Calculated properties

| crystal | space group | case | functional | remark | result |
|---|---|---|---|---|---|
| RbTaSBr4 | C2, monoclinic | Rb_{i} (q = 0) center, 28 atoms per supercell | optB88-vdW | - | net spin moment of the cell 1 μB; largest spin moment on one atom 0.316 μB |
| CaGe2O5 | P-1 | - | PBE0 | - | calculated widest gap near the Fermi level 5.364 eV; calculated gap between filled and empty levels 5.364 eV |
| Hf3BSe3 | P21/m, monoclinic | V_{Se} (q = 0) center (5-fold site), pure-element reservoirs, 28-atom supercell | HSE06 | doubtful: it includes the strain energy of another functional's geometry | defect formation energy 3.99 eV |
| AgMnO2 | C2/m | - | HSE06 | not the ground state | shortest distance between two atoms 1.923 Å |
| C40 TaGe2 | - | - | PBEsol | - | density of states within about 0.2 eV of the Fermi level 0.387 states/eV per atom |
| CaAuBi2(100) slab | I4/mmm, tetragonal | 4.7-Å-thick slab | PBEsol | - | density of states within about 0.2 eV of the Fermi level 0.467 states/eV per atom |
| Ni5SnAs2(001) slab | Immm, orthorhombic | 5.6-Å-thick slab | PBEsol | - | calculated band gap 0.00 eV |
| HfRuPdGa | I-4m2, tetragonal | H_{i} (q = 0) center, 32 atoms per supercell | PBEsol | - | density of states within about 0.4 eV of the Fermi level 0.316 states/eV per atom |
| TiNb3Co8Al4 | Pm-3m, cubic | - | rSCAN | - | net moment 0.44 μB per atom |
| RuRh3Co2 | P3m1, trigonal | - | PBEsol | - | density of states within about 0.2 eV of the Fermi level 1.234 states/eV per atom; spin polarisation near the Fermi level -3.18 %; shear modulus (Hill average) 127.4 GPa; Young's modulus (Hill average) 331.2 GPa; elastic constant C11 485.4 GPa; elastic constant C12 176.4 GPa |
| Co4Cu | - | (110) film, about 12 Å thick ({210} on the underlying cubic axes), with Pt for the outermost Co | PBEsol | - | net moment 1.19 μB per atom |
| pyrite PdSe2(010) slab | - | 9.0-Å-thick slab | HSE12 | doubtful: it includes the strain energy of another functional's geometry | surface energy -0.09 J/m² |
| Hf12ZrAl3 | P4/mmm, tetragonal | Al_{Hf} (q = 0) center (site 4 of 5), pure-element reservoirs, 32-atom supercell | r²SCAN | - | defect formation energy -0.62 eV |
| Hf2GeN(11-20) slab | P63/mmc, hexagonal | 8.0-Å-thick slab | r²SCAN | - | calculated band gap 0.00 eV |
| VMoN2 | P-6m2 | (11-20) surface, 5.6 Å film | PBEsol | - | density of states within about 0.2 eV of the Fermi level 0.685 states/eV per atom |
| Ca2Bi2Se5 | P-3m1, trigonal | Mg_{Ca} center, 1/8 substitution | rVV10 | - | substitution energy 1.80 eV |